crystal; space group; system; method; result
europium palladium boride Eu2Pd6B; Fm-3m, #225; -; DFT (r2SCAN); "crystal density 10.54 g/cm3; energy relative to the most stable decomposition products -46 meV per atom; cohesive energy Ec 4.59 eV atom⁻¹; Fermi-level density of states 0.99 per eV per atom"
Pb2MnNbO6; Cm; -; r2SCAN+U+rVV10; atomic volume 12.9 Å³ per atom
Br2 Cs1 O2 Ta1; P-62m, #189; -; r2SCAN+rVV10; "crystal density 5.64 g/cm3; energy relative to the most stable decomposition products 13 meV per atom; cohesive energy Ec 5.33 eV atom⁻¹"
Ca4NiO5; C2/m; -; r2SCAN+U; atomic volume 12.8 Å³ per atom
sodium cadmium oxide Na4CdO3; P-1, #2; -; DFT (r2SCAN); net magnetic moment μ 0.00 μB per atom
rubidium lithium aluminum fluoride Rb2LiAlF6; Fm-3m, #225; -; evGW0; computed E_gap 13.03 eV
thallium iron oxide TlFe3O6; P312, #149; element: Fe; PBEsol+U+V (U and V by linear response); largest atomic magnetic moment from PBEsol+U+V 3.89 μB
scandium magnesium hydride Sc6Mg2H11; P3m1, #156; treated as non-magnetic; DFT (r2SCAN); atomic volume 11.0 Å³ per atom
cobalt iron aluminum oxide CoFe4AlO8; C2/m, #12; -; r2SCAN+U; bipolar splitting energy 0.18 eV
Fe3CrO6; R32; -; r2SCAN+U; "crystal density 5.22 g/cm3; energy relative to the most stable decomposition products 11 meV per atom"
lithium titanium carbide LiTi3C2; P6_3/mmc, #194; treated as non-magnetic; DFT (r2SCAN); B0 87 GPa
ZnSiN2; I-42d; -; DFT (r2SCAN); "crystal density 4.93 g/cm3; cohesive energy Ec 4.89 eV atom⁻¹"